| Compound | Space group | Case | Method | Remark | log10 of the fluorine solubility (atoms per host atom) at 100 °C | log10 of the fluorine solubility (atoms per host atom) at 400 °C | log10 of the fluorine solubility (atoms per host atom) at 800 °C |
|---|---|---|---|---|---|---|---|
| TiTaN₂ | I4₁/amd | F at an interstitial site, p(F₂) = 1 bar, compound formation neglected | PBEsol on rescaled r²SCAN geometries | not checked against measurements; the real crystal is probably full of vacancies, unlike this ideal one | -33.6 | -20.4 | -14.2 |